At the GGA-PBEsol level, calcium iodide (CaI2) in Pnnm shows a static relative permittivity of 7.8.
According to GGA-PBEsol, Pd3Ni in C2/c has an average volume per atom of 13.7 A^3/atom.